formula & case & theory & remark & substrate work function before coating [eV] \\
\hline
bare CoSi2(111), ending in a Si-Co-Si trilayer & ordered monolayer of the phosphonic acid C12H27O3P (R-PO(OH)2 → RPO3H* + ½ H2, R = dodecyl), packing density 4.1 molecules/nm², 2 per supercell & r²SCAN+rVV10 on rev-vdW-DF2 geometries & not checked against measurements & 5.34 \\
clean Ag(111) single-crystal surface & ordered monolayer of the phosphonic acid C8H19O3P (R-PO(OH)2 → RPO3* + H2, R = octyl), packing density 3.47 molecules/nm², 1 per supercell & optB88-vdW on rev-vdW-DF2 geometries & not checked against measurements; noisy by about 0.05 eV & 4.77 \\
bare Ti(0001) & ordered monolayer of the amine C4H11N (R-NH2 → RNH2*, R = butyl), 4.49 molecules per nm², 1 per cell & rev-vdW-DF2 & not checked against measurements; r2SCAN+rVV10's magnetism here may be an artefact & 4.59 \\
bare Ir(111) & ordered monolayer of the carboxylic acid C11H5F17O2 (R-COOH → RCOO* + ½ H2, R = 1H,1H,2H,2H-perfluorodecyl), 3.14 molecules per nm², 2 per cell & BEEF-vdW on rev-vdW-DF2 geometries & not checked against measurements & 5.72 \\
bare β-Mo$_{2}$N(001) & ordered monolayer of the phosphonic acid C8H19O3P (R-PO(OH)2 → RPO3H* + ½ H2, R = octyl), packing density 3.69 molecules/nm², 2 per supercell & rev-vdW-DF2 & not checked against measurements; r2SCAN+rVV10's magnetism here may be an artefact & 4.14 \\
bare WC(0001), ending in W & ordered monolayer of the carboxylic acid C9H18O2 (R-COOH → RCOO* + ½ H2, R = octyl), 4.55 molecules per nm², 1 per cell & r²SCAN+rVV10 on rev-vdW-DF2 geometries & not checked against measurements & 5.15 \\
clean Au(111) single-crystal surface & ordered monolayer of the sulfonic acid C6H6O3S (R-SO3H → RSO3* + ½ H2, R = phenyl), packing density 3.43 molecules/nm², 1 per supercell & optB88-vdW on rev-vdW-DF2 geometries & not checked against measurements; noisy by about 0.05 eV; without the herringbone reconstruction & 5.49 \\
clean Cu(110) single-crystal surface & ordered monolayer of the thiol C18H38S (R-SH → RS* + ½ H2, R = octadecyl), packing density 5.58 molecules/nm², 1 per supercell & r²SCAN+rVV10 on rev-vdW-DF2 geometries & not checked against measurements & 4.55 \\
bare Pt(111) & ordered monolayer of the sulfonic acid C12H26O3S (R-SO3H → RSO3* + ½ H2, R = dodecyl), 4.28 molecules per nm², 2 per cell & r²SCAN+rVV10 on rev-vdW-DF2 geometries & not checked against measurements & 5.84 \\
bare θ-TaN(0001), ending in Ta & ordered monolayer of the thiol C6H6S (R-SH → RS* + ½ H2, R = phenyl), packing density 3.84 molecules/nm², 2 per supercell & rev-vdW-DF2 & not checked against measurements & 5.28 \\
clean Al(111) single-crystal surface & ordered monolayer of the alkyne C14H26 (R-C≡CH → RCC* + ½ H2, R = dodecyl), packing density 4.15 molecules/nm², 2 per supercell & rev-vdW-DF2 & not checked against measurements & 4.23 \\
bare RuO$_{2}$(110) surface & ordered monolayer of the sulfonic acid C4H10O3S (R-SO3H → RSO3* + H*, R = butyl, H* on a surface anion), packing density 5.1 molecules/nm², 2 per supercell & r²SCAN+rVV10 on rev-vdW-DF2 geometries & not checked against measurements; r2SCAN+rVV10's magnetism here may be an artefact & 5.61 \\
clean Ta(110) single-crystal surface & ordered monolayer of the phosphonic acid C10H6F17O3P (R-PO(OH)2 → RPO3* + H2, R = 1H,1H,2H,2H-perfluorodecyl), packing density 2.61 molecules/nm², 1 per supercell & optB88-vdW on rev-vdW-DF2 geometries & not checked against measurements; noisy by about 0.05 eV & 4.99 \\
clean Re(0001) single-crystal surface & ordered monolayer of the carboxylic acid C5H10O2 (R-COOH → RCOO* + ½ H2, R = butyl), packing density 5.08 molecules/nm², 1 per supercell & optB88-vdW on rev-vdW-DF2 geometries & not checked against measurements; noisy by about 0.05 eV & 5.25 \\
clean Nb(110) single-crystal surface & ordered monolayer of the carboxylic acid C13H26O2 (R-COOH → RCOO* + ½ H2, R = dodecyl), packing density 5.21 molecules/nm², 2 per supercell & BEEF-vdW on rev-vdW-DF2 geometries & not checked against measurements & 4.68 \\
bare Ru(0001) & ordered monolayer of the sulfonic acid C10H5F17O3S (R-SO3H → RSO3* + ½ H2, R = 1H,1H,2H,2H-perfluorodecyl), 2.27 molecules per nm², 1 per cell & optB88-vdW on rev-vdW-DF2 geometries & not checked against measurements; noisy by about 0.05 eV & 5.32 \\